Simulation summary

cubic SrTiO3 (space group Pm-3m), Ir on Sr's site by HSE06 → nearest-neighbor Ir-O distance (charge state +5) 1.65 Å, off-center distance of the Ir dopant, charge state +5 0.96 Å, nearest-neighbor Ir-O distance (charge state +4) 1.70 Å, off-center distance of the Ir dopant, charge state +4 0.97 Å, nearest-neighbor Ir-O distance (charge state +3) 1.92 Å, off-center distance of the Ir dopant, charge state +3 0.99 Å